HISS predicts that Pb4CdS5 in #87 has a calculated smallest direct gap of 1.687 eV and a hole mass (harmonic mean over directions) of 0.338 m_e. r2SCAN meta-GGA gives a ruthenium dopant on a niobium site in fergusonite LuNbO4 in #15 (12.5% Ru-doped) (remark: doubtful) a calculated widest gap near the Fermi level of 1.078 eV. DFT (PBEsol) predicts that a (100) film of IrCu (about 11 Å thick ({111} on the underlying cubic axes), with Al for the outermost Cu) has a mean distance to the nearest neighbour of 2.568 Å, a height between the outermost atoms of 9.045 Å and a distance from a replaced site to the nearest atom of the rest of the film of 2.616 Å. r2SCAN+rVV10 predicts that the (10-10) surface of RuIr in P-3m1 (9.4 Å film) has a density of states within about 0.2 eV of the Fermi level of 1.288 states/eV per atom. HSE06 hybrid DFT gives the (010) surface of Pd2Ni3GeSi3 in #38 (21.5 Å thick film) a work function of 4.83 eV. r2SCAN meta-GGA predicts that an aluminum dopant on a magnesium site (11-fold site) in Mg4Ag2Cu in #166 (1/16 substitution) has a lattice constant a of 4.573 Å, a lattice constant c of 21.76 Å, a mean distance from the doped site to its 11 nearest neighbours of 2.952 Å and a change in volume per atom of -1.168 %. r2SCAN meta-GGA predicts that a tungsten dopant on a hafnium site (14-fold site) in Hf4NiGe4 in #12 (1/12 substitution) has a lattice constant a of 9.806 Å, a lattice constant b of 3.745 Å, a lattice constant c of 8.822 Å, a mean distance from the doped site to its 14 nearest neighbours of 3.004 Å and a change in volume per atom of -1.352 %. r2SCAN meta-GGA predicts that Cd5ZnS2Te4 in P1 has a lattice constant a of 4.427 Å, a lattice constant b of 7.697 Å and a lattice constant c of 11.62 Å. HSE06 hybrid DFT predicts that a neutral missing iridium atom in Sc3Ir2Cu in #65 (calculated in a cell of 24 atoms) has a density of states within about 0.4 eV of the Fermi level of 0.443 states/eV per atom. DFT-LDA gives BeAg2SiTe4 in #82 an onset of strong absorption (10 per μm) of 1.596 eV, a reflectance at 589 nm of 33.25 %, a refractive index at 589 nm of 3.338, an extinction coefficient at 589 nm of 1.088, a refractive index at 193 nm of 1.464 and an extinction coefficient at 193 nm of 2.105. DFT-LDA predicts that an arsenic dopant on a germanium site (site 1 of 3) in SnGe7 in #146 (1/28 substitution) has a density of states within about 0.4 eV of the Fermi level of 0.256 states/eV per atom. r2SCAN meta-GGA gives the (001) surface of Zr2CuSi4 in #63 (5.5 Å thick film) a mean distance to the nearest neighbour of 2.492 Å, a distance between the film's outermost nuclei of 3.880 Å and a shortest distance between two atoms of 2.293 Å. HSE06 hybrid DFT gives a germanium dopant on a silicon site in CaZrSi2O7 in #5 (1/6 substitution) (remark: doubtful: it includes the strain energy of another functional's geometry) a substitution energy of 3.62 eV. DFT (PBEsol) predicts that a neutral missing rhodium atom (5-fold site) in ZrRh6Ge4 in #187 (33-atom cell, μ_i = μ_i(pure element)) has a defect formation energy of 1.55 eV. HSE06 hybrid DFT predicts that YScTa2Ir4SbP3 in #6 has an energy of formation of -0.94 eV/atom. r2SCAN+SOC predicts that an indium dopant on a silver site in AgCu6 in #139 (1/5 substitution) has a density of states within about 0.4 eV of the Fermi level of 0.286 states/eV per atom. EAM (force field) predicts that the (100) surface of TiNi4Cu3 in #139 (9.1 Å thick film) has a surface energy of 1.67 J/m2. r2SCAN meta-GGA gives a hafnium dopant on an aluminum site (site 2 of 3) in FeAl6 in #63 (1/24 substitution) a lattice constant a of 7.462 Å, a lattice constant b of 6.482 Å, a lattice constant c of 8.632 Å, a mean distance from the doped site to its 11 nearest neighbours of 2.827 Å and a change in volume per atom of 1.650 %. r2SCAN meta-GGA predicts that a neutral N vacancy (site 4 of 6) in W2MoAl3N6 in P3m1 (48-atom cell) has a density of states within about 0.4 eV of the Fermi level of 0.264 states/eV per atom, a spin polarisation near the Fermi level of -7.01 % and a largest spin moment on one atom of 0.617 μB. r2SCAN meta-GGA predicts that a neutral missing gold atom (next to 7 In and 1 Sb) in Au3In4Sb2 in #156 (calculated in a cell of 36 atoms) has a mean outward shift of the defect site's first shell of neighbours of -0.164 Å and a largest shift of a host atom of 0.235 Å. vdW-DF2 gives Ba3SrNi2Bi2O12 in #115 (remark: doubtful: it includes the strain energy of another functional's geometry) an energy of formation of -1.90 eV/atom. r2SCAN meta-GGA predicts that a potassium dopant on a lanthanum site in La2Pd4GaAl3 in #21 (1/6 substitution) (remark: doubtful: the cells may differ in a second way, such as a distortion that only some of them made, so their differences needn't come from the stated change) has a density of states within about 0.4 eV of the Fermi level of 0.594 states/eV per atom. DFT-LDA gives the (010) surface of Pb2SeTe in #12 (17.8 Å thick film) an electron affinity of 4.27 eV. r2SCAN meta-GGA gives a selenium dopant on a zinc site in Zn3N2 in #206 (1/24 substitution) (remark: doubtful: a label or description may not fit the structure that was computed) a mean distance from the doped site to its 4 nearest neighbours of 2.287 Å.